{"compound": "the gas-phase dissociation CF3CF2CH3⁻ (much stretched) → CH3CF2⁻ + CF3", "system": "parent molecule: 1,1,1,2,2-pentafluoropropane", "method": "ωB97M-V//ωB97X-D3(BJ)", "remark": "not checked against measurements; the ion is at best metastable", "dissociation energy D_0 [eV]": 2.49}
{"compound": "two-atom system of uncharged Na and Cd in free space", "system": "lowest state found, a positive value means Cd is the positive end of the dipole", "method": "scalar-relativistic r²SCAN", "dipole moment function μ(R) at R = 0.5 Å [D]": -0.06, "dipole moment function μ(R) at R = 0.6 Å [D]": -0.20, "dipole moment function μ(R) at R = 0.7 Å [D]": -0.06, "dipole moment function μ(R) at R = 0.8 Å [D]": 1.16, "dipole moment function μ(R) at R = 0.9 Å [D]": -2.40, "dipole moment function μ(R) at R = 1 Å [D]": -2.96}
{"compound": "CH₂C(O)O* on Ir(211)", "method": "rev-vdW-DF2", "nearest surface Ir distance from adsorbate C [Å]": 2.21, "nearest surface Ir distance from adsorbate O [Å]": 2.07, "C–H bond length in the adsorbate [Å]": 1.10, "d(C–C) in the adsorbate [Å]": 1.48, "C–O bond length in the adsorbate [Å]": 1.29}
{"compound": "monoclinic HfO₂", "space_group": "P2₁/c, #14", "system": "P replacing Hf (P(Hf)), q = -1, P relaxed off-site, no electron–phonon scattering, defect density 1e20 cm⁻³", "method": "r²SCAN + T-matrix and Boltzmann transport", "remark": "this method missed its lab check on dopants that give free carriers; the host's anharmonic force constants fit less well than usual", "average defect scattering rate of 1.5 THz phonons from mass contrast alone [ns⁻¹]": 0.70, "average defect scattering rate of 2 THz phonons from mass contrast alone [ns⁻¹]": 2.1, "average defect scattering rate of 3 THz phonons from mass contrast alone [ns⁻¹]": 12, "average defect scattering rate of 4 THz phonons from mass contrast alone [ns⁻¹]": 37, "average defect scattering rate of 6 THz phonons from mass contrast alone [ns⁻¹]": 51, "average defect scattering rate of 8 THz phonons from mass contrast alone [ns⁻¹]": 20}
{"compound": "C adatom layer on the (111) face of rhodium", "system": "periodic surface cell of 1.01 square nanometres", "method": "optB88-vdW//rev-vdW-DF2", "remark": "the surface itself rearranges", "ΔE_f per adsorbate at 12.9 nm^-2 vs. CH₄(g) and H₂(g), mean [eV]": 2.67}
{"compound": "amorphous Si₃₆N₂₂C₂₈H₅₄ (SiCN:H, [H] = 39 at.%)", "system": "reaction Si-C + H2 → Si-H + H-C of one molecule with one Si-C bond, mean from a sample of 3 typical bonds", "method": "r²SCAN on r²SCAN+rVV10 geometries", "remark": "the same calculation in r2SCAN+rVV10 missed its lab check on reaction energies; the glass is a bond-switching model", "ΔE_rxn (vs. free molecule + empty glass, negative = favourable) [eV]": 1.59}
{"compound": "zinc-blende CdS", "space_group": "F-43m", "system": "interstitial W", "method": "DD-RSH-CAM", "remark": "a lower state may be missing; a further charge may be stable; this method missed its lab check", "maximum stable charge state, q_max [e]": 4, "lowest stable charge state q [e]": 0.00}
{"compound": "amorphous InGaZnO₄ (a-InGaZnO₄)", "system": "O atom (bonded to 2 In and 2 Zn; 3.46 Å from the defect) at interstitial H (charge -1; as a hydroxyl; nearest metals Ga at 2.5 Å, In at 2.6 Å, Zn at 2.8 Å, Zn at 2.9 Å and In at 3.1 Å)", "method": "DFT (r2SCAN)", "remark": "not checked against measurements; a learned potential made the glass; it may ionize in a larger cell; metals trap two of the electrons, and in HSE06 such forms are almost never as stable as charge +1; without the cell's charged background, about 0.2 eV higher per unit of positive charge; with the core hole its sign may differ", "initial-state oxygen 1s core-electron binding energy minus its mean value in the film without defects [eV]": -0.41, "initial-state O 1s core-level binding energy shift relative to the same atom in the defect-free structure [eV]": 0.05}
{"compound": "La-doped wurtzite AlN with La on 16.7% of cation sites, confined to alternate (0001) planes", "system": "no external stress, supercell composition Al₄₀La₈N₄₈, one polar domain", "method": "hybrid DFT (HSE06)", "remark": "not checked against measurements", "elastic constant C11 [GPa]": 281, "elastic constant C12 [GPa]": 119, "elastic constant C13 [GPa]": 102, "elastic constant C33 [GPa]": 316, "elastic constant C44 [GPa]": 66}
{"compound": "zinc-blende InP", "space_group": "F-43m", "system": "Ti on In's site, charge +1, no free-carrier scattering", "method": "HSE06 (partly with r²SCAN force constants) + T-matrix and Boltzmann transport", "remark": "the same calculation in r2SCAN missed its lab check on dopants that give free carriers; the defect's scattering is probably a little low", "critical defect density n_c for a 10% loss of lattice thermal conductivity (LTC) at 300 K [per cm³]": 4.8e+18, "critical defect density n_c for a 50% loss of lattice thermal conductivity (LTC) at 300 K [per cm³]": 6.2e+19}
{"compound": "gaseous Se(iPr)", "system": "name: isopropylselenium", "method": "binary-encounter-Bethe (BEB) theory on Hartree-Fock orbitals with an ωB97M-V threshold", "remark": "not checked against measurements", "total electron-impact ionization cross section at 70 eV [Å²]": 12.1, "total electron-impact ionization cross section at 100 eV [Å²]": 11.6, "total electron-impact ionization cross section at 200 eV [Å²]": 8.91, "total electron-impact ionization cross section at 500 eV [Å²]": 5.10, "total electron-impact ionization cross section at 1000 eV [Å²]": 3.06}
{"compound": "otherwise bare TiN(100) slab with adsorbed methanol", "system": "undissociated, 0.86 molecules/nm²", "method": "rev-vdW-DF2", "remark": "the program warned about an electronic state", "minimum O-Ti distance between adsorbate O and surface Ti [Å]": 2.27}
{"compound": "Si–Si bond cleavage by aqueous HF₂⁻ at the (100)-like SiH₂-Si edge site of the H-terminated Si10 cage cluster", "system": "3 added explicit waters, c(etchant) = 1 mol/L, along the associative path", "method": "ωB97M-V/SMD//B3LYP-D4", "remark": "this method missed its lab check", "E_el(reactant complex) − E_el(separated reactants) [kJ/mol]": -24.3, "electronic energy of the first transition state (Si–F bond formation with 2 hydrogen transfers) with respect to the isolated reactants [kJ/mol]": 10.4, "electronic energy of adduct IM1 with respect to the separated reactants [kJ/mol]": -7.0, "relative electronic energy of the second intermediate (bond cleaved, new group at the center, separated reactants set to zero) [kJ/mol]": 20.2, "TS3 electronic energy (H transfer, vs. free reactants) [kJ/mol]": 38.6, "E_el(product complex) − E_el(separated reactants) [kJ/mol]": -111.5}
{"compound": "α-cristobalite SiO₂(101) at a single-silanol coverage of 4.9 groups/nm²", "system": "etch step (*O)3SiBr + H2O(g) → (*O)3Si(OH) + HBr(g) (H2O replacing Br), lateral cell size: 1.63 nm²", "method": "transition-state theory on HSE06-D3(BJ)//r²SCAN+rVV10", "remark": "r2SCAN+rVV10 missed its lab check on barriers; a higher saddle may lie on the way", "log10 of the elementary-step rate per free surface site in s⁻¹ from the gas at p = 1 Torr and T = 25 °C": -7.5, "log10 of the elementary-step rate per free surface site in s⁻¹ from the gas at p = 1 Torr and T = 250 °C": -3.8, "log10 of the elementary-step rate per free surface site in s⁻¹ from the gas at p = 1 Torr and T = 600 °C": -1.7, "log10 of the rate constant in s⁻¹ for reaction from the adsorbed state at 25 °C": -6.3, "log10 of the rate constant in s⁻¹ for reaction from the adsorbed state at 250 °C": 1.2, "log10 of the rate constant in s⁻¹ for reaction from the adsorbed state at 600 °C": 5.1}
{"compound": "bare W(110)", "system": "C atom (in CO; bonded to O, and to 2 W of the surface) of reacted CoCp(CO)2 (split into C6H5CoO (on W) and CO (on W)), coverage 0.88 per nm²", "method": "r²SCAN on r²SCAN+rVV10 geometries", "remark": "other products may be lower", "net Bader charge of the carbon atom in the ground state [e]": 0.52, "net Bader charge of the core-ionized carbon atom, core-hole charge included [e]": -0.14, "gain in QTAIM electron population of the adsorbate due to the core hole (exaggerates the charge transfer)": 1.11}
{"compound": "*Al(N(CH₃)₂)3Cl → *Al(N(CH₃)₂)2Cl + *N(CH₃)₂ on Al₃Sc(111) (Al/Sc termination)", "method": "optB88-vdW//rev-vdW-DF2", "remark": "the same calculation in rev-vdW-DF2 missed its lab check", "forward barrier E_a,fwd, referenced to the adsorbed reactant [eV]": 0.73}
{"compound": "gas-phase dissociation SiH(OMe)3 → SiH(OMe)2 + OCH3", "method": "r²SCAN-D4//ωB97X-D3(BJ)", "remark": "not checked against measurements", "bond cleavage energy at 0 K [eV]": 4.86}
{"compound": "diamond-cubic Ge", "space_group": "Fd3̄m, #227", "system": "Zr on a lattice site (Zr(Ge)), most favourable atomic arrangement for each defect charge", "method": "DFT (r2SCAN)", "relaxation volume in charge state 0 [Å^3]": 6.3, "formation energy sensitivity to equibiaxial tensile strain in the (001) plane for the defect with charge 0, ∂E_form/∂ε [meV/%]": -37, "strain derivative of the defect formation energy for uniaxial stress along [110] (tensile strain positive), charge state 0, minimum over defect orientations [meV/%]": -68, "maximum ∂E_form/∂ε over orientations, uniaxial tension along [110] with lateral relaxation, charge state 0 [meV/%]": 33}
{"compound": "initially clean buckled-dimer Si(100)-p(2×2) with 13.5 F atoms added per nm²", "system": "one impact of a neutral 25 eV Ar atom, incident along the normal, on a line that passes 1.99 Å from F 0.9 Å above the top and 1.23 Å from F 0.2 Å below the top, slab at 0 K, depths below the host's highest atom, negative above it", "method": "r²SCAN molecular dynamics", "remark": "one trajectory, not a mean", "E_kin of the slab at 311.6 fs [eV]": 5.68}
{"compound": "ZrO₂(1̄11) (monoclinic, hydroxylated, 4.5 bridging OH/nm²)", "system": "band of the bend of OH bonded to Hf and Zr (mixed with the Hf-O stretch of OH bonded to Hf and Zr; the 3rd highest in wavenumber of 3 such; one mode per cell) at the reacting site after the step O-H* + HfCl4 → O-HfCl3* + HCl, slab model with a cell area of 1.3 nm²", "method": "DFT (PBEsol)", "remark": "not checked against measurements; the product may have lower forms; rough, from few k-points", "in-plane IR intensity per cell (x + y) [km/mol]": 78}
{"compound": "zinc-blende GeSi", "space_group": "F-43m", "system": "Ta on Ge's site", "method": "DD-RSH-CAM", "remark": "a charge may not be stable", "maximum stable charge state, q_max [e]": 1}
{"compound": "polar o-Hf₀.₅Zr₀.₅O₂ with 6.25% of the cations replaced by Al and 1.56% of the O sites left vacant as compensation", "system": "single-domain (001) epitaxial film at +1% in-plane biaxial strain, single Hf₁₅Zr₁₅Al₂O₆₃ SQS, 1 ∥ long axis, 3 ∥ polarization defined relative to the fluorite phase", "method": "DFT (r2SCAN)", "remark": "not checked against measurements", "elastic constant C44 [GPa]": 72, "elastic constant C55 [GPa]": 44, "elastic constant C66 [GPa]": 85}
{"compound": "two-atom system of uncharged Ti and Hg in free space", "system": "lowest-energy state found, with respect to the isolated atoms", "method": "scalar-relativistic MP2", "remark": "not checked against measurements", "potential energy of interaction with the atoms 1.6 Å apart [eV]": 15.88, "potential energy of interaction with the atoms 1.8 Å apart [eV]": 7.692, "potential energy of interaction with the atoms 2 Å apart [eV]": 3.647, "potential energy of interaction with the atoms 2.2 Å apart [eV]": 1.712, "potential energy of interaction with the atoms 2.4 Å apart [eV]": 0.853, "potential energy of interaction with the atoms 2.6 Å apart [eV]": 0.326}
{"compound": "O₃W", "space_group": "P2₁/c, #14", "system": "H replacing O (H(O)), 4e Wyckoff site, 2 W neighbours, mean distance 1.91 Å", "method": "hybrid DFT (HSE06)", "shortest H–W separation, defect charge +1 [Å]": 1.91, "magnitude of the H displacement from its lattice site for defect charge +1 [Å]": 0.11, "shortest H–W separation, defect charge 0 [Å]": 1.91, "magnitude of the H displacement from its lattice site for defect charge 0 [Å]": 0.14}
{"compound": "e + B(CF₃) → B+ + CF₃- + e (ion-pair production, gas phase)", "method": "ωB97M-V//ωB97X-D3(BJ)", "remark": "not checked against measurements", "thermochemical threshold E_th(0 K) [eV]": 9.87}
{"compound": "a-In-Zn-O (cation ratio In:Zn = 1:1)", "system": "O atom (bonded to 3 In and 1 Zn; 2.80 Å from the defect) at an O vacancy (charge 0; the missing O was bonded to 2 In and 2 Zn; nearest metals Zn at 1.6 Å, In at 2.0 Å, Zn at 2.1 Å, In at 2.3 Å and Zn at 3.4 Å)", "method": "HSE06 on r²SCAN geometries", "remark": "such values missed their lab check; a learned potential made the glass; it may ionize in a larger cell", "NQCC C_Q for ¹⁷O [MHz]": -2.77}
{"compound": "MoF₆ adsorbed on (112)-oriented, Si-terminated tetragonal MoSi₂ after prior adsorption of 19.4 Mo atoms/nm²", "system": "periodic surface cell of 1.24 square nanometres", "method": "rev-vdW-DF2", "remark": "the surface itself rearranges; the layer rearranges into a lower form than its reference; an adsorbed state may be short-lived", "d_min(Mo_ads-Mo_surf) [Å]": 2.83, "nearest surface Mo distance from adsorbate F [Å]": 2.00, "maximum Mo–F bond distance in the adsorbate [Å]": 2.17}
{"compound": "a-Ga-Zn-O (cation ratio Ga:Zn = 1:5)", "system": "Zn atom (bonded to 4 O; 3.42 Å from the defect) at an O vacancy (charge 0; the missing O was bonded to 4 Zn; nearest metals Zn at 1.5 Å, Zn at 1.7 Å, Zn at 2.0 Å, Zn at 2.1 Å and Zn at 2.8 Å)", "method": "LAK on r²SCAN geometries", "remark": "such values missed their lab check; a learned potential made the glass", "C_Q(⁶⁷Zn) [MHz]": -22.9}
{"compound": "polar orthorhombic Pca2₁ HfO₂ with La on an Hf site paired with a vacant O site at the 180° domain wall on (010)", "system": "Pbca-type DW (tetragonal-mode reversal, no polar-layer shift), charge state +1, complex at (0, 0, 0) and (-0.25, -0.25, -0.25) of the nonpolar parent, 3-coordinate O site, 53 Å² of DW per complex", "method": "HSE06 on r²SCAN+rVV10 geometries", "remark": "not checked against measurements; the defect changes its form as the wall passes; a layer can be half reversed, so the wall's places are only nominal; uncorrected for its images' field, which can attract the wall", "binding energy between defect and domain wall, E_b > 0 for attraction [eV]": -0.021}
{"compound": "the transition state of the gas-phase reaction Hf(CH3O)(MeCp)2(CH3) + C6H5OH → Hf(OC6H5)(MeCp)2(CH3) + CH3OH", "system": "singlet path; second reactant: a molecular model of a phenolic hydroxyl; surface modeled: an oxidised carbon mask, or a resist", "method": "ωB97X-D3(BJ)", "bond-forming H···O distance [Å]": 1.18, "MBO of the forming H–O bond": 0.45}
{"compound": "surface reaction N₂H₄(ads) → 2 NH₂(ads) on Ru(0001) with 1.9 preadsorbed acetylacetonate ligands per nm²", "system": "1.59 nm² cell, acac: acetylacetonate", "method": "r²SCAN+rVV10//rev-vdW-DF2", "remark": "not checked against measurements", "ΔE_rxn (species adsorbed separately) [eV]": -1.11}
{"compound": "polar o-ZrO₂ with 18.8% of the cations replaced by Tm and 4.69% of the O sites left vacant as compensation", "system": "at zero stress, single quasirandom Zr₂₆Tm₆O₆₁ supercell without domain walls, tensor axes: 1 long axis, 3 along P (P = 0 in fluorite)", "method": "DFT (r2SCAN)", "remark": "not checked against measurements; the polar phase is strongly distorted", "e31 [C/m²]": 0.35, "e32 [C/m²]": -0.74, "e15 [C/m²]": 0.17, "e24 [C/m²]": 0.54}